Calculated properties

Ruddlesden–Popper Li2SrNb2O7 in I4/mmm | PBEsol (remark: doubtful: the differences between the cells may be largely numerical noise or rounding) | reciprocal of the direction-averaged inverse hole effective mass 1.624 m_0
Mg5CdO6 in C2/m, +1.5% biaxial strain in the (001) plane, other dimensions held | PBEsol (remark: doubtful) | reciprocal of the direction-averaged inverse hole effective mass 1.270 m_0
TiSi2O6 in C2 | r2SCAN | reciprocal of the direction-averaged inverse hole effective mass 2.767 m_0
orthorhombic LaTaO4 | PBE (remark: doubtful) | reciprocal of the direction-averaged inverse hole effective mass 1.401 m_0
SnAl2GeO6 in R3, biaxially strained by +2.4% in the (0001) plane | PBE+D3(BJ) | reciprocal of the direction-averaged inverse hole effective mass 1.607 m_0
PbSO4 in Pmn21 | r2SCAN+rVV10 | reciprocal of the direction-averaged inverse hole effective mass 0.675 m_0 | Voigt–Reuss–Hill shear modulus 16.38 GPa | isotropic Young's modulus in the Voigt–Reuss–Hill (VRH) scheme 44.53 GPa
CdF2 in P42/mnm, -2.4% biaxial strain in the (001) plane | PBEsol (remark: doubtful) | reciprocal of the direction-averaged inverse hole effective mass 2.803 m_0
GeSi4C5 in R3m, biaxially strained by +1.5% in the (0001) plane | LDA | reciprocal of the direction-averaged inverse hole effective mass 0.702 m_0
Li3NbS4 in P-43m, (001) plane strained biaxially by +2.25%, remaining dimensions unchanged | PBEsol (remark: doubtful) | reciprocal of the direction-averaged inverse hole effective mass 2.056 m_0
double perovskite Cs2CuBiCl6 in Fm-3m | GLLB-SC | reciprocal of the direction-averaged inverse hole effective mass 0.503 m_0
ZnSiO3 in R3c | PBEsol | reciprocal of the direction-averaged inverse hole effective mass 1.998 m_0
ScCdInO4 in R3m, pressurized to 7.5 GPa | LDA | reciprocal of the direction-averaged inverse hole effective mass 1.905 m_0
AgH4GaO4 in P2/m, pressurized to 1 GPa | PBE+D3(BJ) | reciprocal of the direction-averaged inverse hole effective mass 2.422 m_0
SnGeSe2 in Pmn21 | PBE | reciprocal of the direction-averaged inverse hole effective mass 0.221 m_0
MgCd4S5 in I-4 | LDA | reciprocal of the direction-averaged inverse hole effective mass 0.335 m_0
TiO2 in Fd-3m, biaxially strained by +2.4% in the (001) plane | PBE+U (remark: doubtful) | reciprocal of the direction-averaged inverse hole effective mass 1.415 m_0; vs experiment: unstrained TiO2 (anatase, I41/amd): hole mass 0.8 m_e (298 K)
gamma-Ca2SiO4, biaxially strained by -3% in the (001) plane | PBEsol | reciprocal of the direction-averaged inverse hole effective mass 3.182 m_0 | total energy per atom referenced to zero strain 13.58 meV atom⁻¹ | mean in-plane stress σ_∥ (positive = tensile) -5.241 GPa
MgZnTe2 in P3m1 | LDA | reciprocal of the direction-averaged inverse hole effective mass 0.303 m_0
CaPbTi2O6 in P4/mmm, at the lattice parameters of CaPbHf2O6 | PBEsol (remark: doubtful) | reciprocal of the direction-averaged inverse hole effective mass 1.612 m_0
LuF3 in P-3m1, -1.2% biaxial strain in the (0001) plane | PBE (remark: doubtful) | reciprocal of the direction-averaged inverse hole effective mass 2.485 m_0
GaAlCO in P63mc | PBEsol | reciprocal of the direction-averaged inverse hole effective mass 0.523 m_0 | Voigt–Reuss–Hill shear modulus 91.62 GPa | isotropic Young's modulus in the Voigt–Reuss–Hill (VRH) scheme 235.7 GPa | single-crystal elastic constant C11 322.3 GPa | single-crystal elastic constant C12 124.7 GPa
W2SSe3 in P3m1, under uniaxial strain of -1% in the [1-100] direction | PBE+D3(BJ) | reciprocal of the direction-averaged inverse hole effective mass 0.806 m_0 | total energy per atom referenced to zero strain 1.299 meV atom⁻¹ | uniaxial tensile stress (negative in compression) -2.109 GPa
LuScB2S6 in R-3 | WC | reciprocal of the direction-averaged inverse hole effective mass 0.584 m_0
Mg2Cd4S3Se3 in P3m1 | GLLB-SC | reciprocal of the direction-averaged inverse hole effective mass 0.502 m_0